First-principles data

At the PBEsol on r²SCAN+rVV10 geometries level, a vacancy of O at the 180° domain wall on (010) in polar orthorhombic (Pca21) Hf0.5Zr0.5O2 (with the tetragonal pattern reversed and the polar layers in register, which is locally Pbca, cations ordered in planes that alternate along c, charge +1, defect at (0.25, 0.25, 0.25) of the non-polar parent's cell, 4-fold O site, one defect per 53 Å² of wall, wall moving with oxygen crossing the cation plane) (remark: not checked against measurements; uncorrected for its images' field, which can attract the wall) shows a domain-wall step barrier through the defect, easier direction of 0.900 eV, a ΔE‡ of the domain-wall step through the defect, harder direction of 0.924 eV, an overall DW propagation barrier across the defect site (easier direction) of 0.929 eV and an overall DW propagation barrier across the defect site (harder direction) of 0.943 eV.

At the HSE06 on r²SCAN+rVV10 geometries level, Al_Hf–V_O complex at the 180° (010) domain wall in orthorhombic Pca2_1 HfO2 (Pbca-like wall with tetragonal mode reversed and polar layers in registry, q = +1, defect pair at (0, 0, 0) and (0.25, -0.25, 0.25) in the nonpolar parent cell, 3-fold coordinated O site, one pair per 53 Å² of wall, wall motion with O passing through the cation plane) (remark: not checked against measurements; uncorrected for its images' field, which can attract the wall) shows a domain-wall step barrier through the defect, easier direction of 1.048 eV, a ΔE‡ of the domain-wall step through the defect, harder direction of 1.164 eV, an overall DW propagation barrier across the defect site (easier direction) of 1.224 eV and an overall DW propagation barrier across the defect site (harder direction) of 1.225 eV.

At the LDA on r²SCAN+rVV10 geometries level, Fe_Ti at the 180° domain wall parallel to (100) in the tetragonal phase of BaTiO3 (biaxially clamped to SrTiO3 along a and b, defect charge state -1, located at (0.5, 0.5, 0.5) of the paraelectric parent cell, periodic wall area 65 Å² per defect, wall moved without bending) (remark: not checked against measurements; uncorrected for its images' field, which can attract the wall; may not be converged with the cell's length) shows a domain-wall step barrier through the defect, easier direction of 0.233 eV, a ΔE‡ of the domain-wall step through the defect, harder direction of 0.234 eV, an overall DW propagation barrier across the defect site (easier direction) of 0.356 eV and an overall DW propagation barrier across the defect site (harder direction) of 0.356 eV.

At the HSE06 on r²SCAN+rVV10 geometries level, La_Hf–V_O complex at the 180° (010) domain wall in orthorhombic Pca2_1 HfO2 (Pbca-like wall with tetragonal mode reversed and polar layers in registry, q = +1, defect pair at (0, 0, 0) and (-0.25, -0.25, 0.25) in the nonpolar parent cell, 3-fold coordinated O site, one pair per 53 Å² of wall, wall motion with O passing through the cation plane) (remark: not checked against measurements; uncorrected for its images' field, which can attract the wall) shows a domain-wall step barrier through the defect, easier direction of 0.603 eV, a ΔE‡ of the domain-wall step through the defect, harder direction of 0.658 eV, an overall DW propagation barrier across the defect site (easier direction) of 1.176 eV and an overall DW propagation barrier across the defect site (harder direction) of 1.207 eV.

According to LDA on r²SCAN+rVV10 geometries, F substituting for O at the 180° domain wall on (010) in ferroelectric orthorhombic (Pca2_1) Hf0.5Zr0.5O2 (tetragonal mode preserved across the wall, polar layers in registry, layered cation order along c, q = +1, defect at (0.25, 0.75, 0.25) in the nonpolar parent cell, 3-fold coordinated O site, one defect per 53 Å² of wall, wall motion with O remaining in its cation tetrahedron) (remark: not checked against measurements; uncorrected for its images' field, which can attract the wall) has a domain-wall step barrier through the defect, easier direction of 0.128 eV, a ΔE‡ of the domain-wall step through the defect, harder direction of 0.162 eV, an overall DW propagation barrier across the defect site (easier direction) of 0.146 eV and an overall DW propagation barrier across the defect site (harder direction) of 0.162 eV.

According to LDA on r²SCAN+rVV10 geometries, La in place of Al at the 180° domain wall on (10-10) in wurtzite AlN (the zigzag inversion boundary IDB*, charge 0, one defect per 93 Å² of wall, wall moving held flat) (remark: not checked against measurements) has a domain-wall step barrier through the defect, easier direction of 3.278 eV, a ΔE‡ of the domain-wall step through the defect, harder direction of 3.341 eV, an overall DW propagation barrier across the defect site (easier direction) of 3.394 eV, an overall DW propagation barrier across the defect site (harder direction) of 3.437 eV and a ΔE‡ for motion of the undefected domain wall, same area of wall of 2.976 eV.

At the LDA on r²SCAN+rVV10 geometries level, La-for-Ga substitution at the (10-10) 180° domain wall of wurtzite-structure GaN (IDB* zigzag wall, q = 0, 99 Å² of wall per defect, wall kept planar as it moves) (remark: not checked against measurements) shows a domain-wall step barrier through the defect, easier direction of 3.417 eV, a ΔE‡ of the domain-wall step through the defect, harder direction of 3.743 eV, an overall DW propagation barrier across the defect site (easier direction) of 3.638 eV, an overall DW propagation barrier across the defect site (harder direction) of 3.743 eV and a ΔE‡ for motion of the undefected domain wall, same area of wall of 3.459 eV.

At the r²SCAN+rVV10 level, In-for-Ga substitution at the (10-10) 180° domain wall of wurtzite-structure GaN (IDB* zigzag wall, q = 0, 99 Å² of wall per defect, wall kept planar as it moves) (remark: not checked against measurements) shows a domain-wall step barrier through the defect, easier direction of 3.564 eV, a ΔE‡ of the domain-wall step through the defect, harder direction of 3.647 eV, an overall DW propagation barrier across the defect site (easier direction) of 3.665 eV, an overall DW propagation barrier across the defect site (harder direction) of 3.672 eV and a ΔE‡ for motion of the undefected domain wall, same area of wall of 3.439 eV.

At the r²SCAN on r²SCAN+rVV10 geometries level, Si-for-Al substitution at the (21-30) 180° domain wall of wurtzite-structure AlN (IDB* wall with kinks 2½ cells apart that move as it steps, under -2% biaxial strain transverse to the polar axis, one defect of charge +1 per 81 Å² of wall) (remark: not checked against measurements; uncorrected for its images' field, which can attract the wall) shows a domain-wall step barrier through the defect, easier direction of 1.831 eV, a ΔE‡ of the domain-wall step through the defect, harder direction of 1.832 eV, an overall DW propagation barrier across the defect site (easier direction) of 1.832 eV and an overall DW propagation barrier across the defect site (harder direction) of 1.862 eV.

According to LDA on r²SCAN+rVV10 geometries, Al in place of Zn at the 180° domain wall on (10-10) in wurtzite ZnO (the zigzag inversion boundary IDB*, charge +1, one defect per 101 Å² of wall, wall moving held flat) (remark: not checked against measurements; uncorrected for its images' field, which can attract the wall) has a domain-wall step barrier through the defect, easier direction of 1.437 eV, a ΔE‡ of the domain-wall step through the defect, harder direction of 1.586 eV, an overall DW propagation barrier across the defect site (easier direction) of 1.708 eV and an overall DW propagation barrier across the defect site (harder direction) of 1.709 eV.

At the r²SCAN on r²SCAN+rVV10 geometries level, Nd-for-Al substitution at the (10-10) 180° domain wall of wurtzite-structure AlN (IDB* zigzag wall, q = 0, 93 Å² of wall per defect, wall kept planar as it moves) (remark: not checked against measurements) shows a domain-wall step barrier through the defect, easier direction of 3.418 eV, a ΔE‡ of the domain-wall step through the defect, harder direction of 3.471 eV, an overall DW propagation barrier across the defect site (easier direction) of 3.538 eV, an overall DW propagation barrier across the defect site (harder direction) of 3.584 eV and a ΔE‡ for motion of the undefected domain wall, same area of wall of 3.110 eV.

At the r²SCAN on r²SCAN+rVV10 geometries level, Mg in place of Al at the 180° domain wall on (21-30) in wurtzite AlN (an IDB* with a kink every 2½ cells, whose step moves those kinks, charge -1, one defect per 82 Å² of wall) (remark: not checked against measurements; uncorrected for its images' field, which can attract the wall) shows a domain-wall step barrier through the defect, easier direction of 0.913 eV, a ΔE‡ of the domain-wall step through the defect, harder direction of 0.920 eV, an overall DW propagation barrier across the defect site (easier direction) of 1.127 eV and an overall DW propagation barrier across the defect site (harder direction) of 1.179 eV.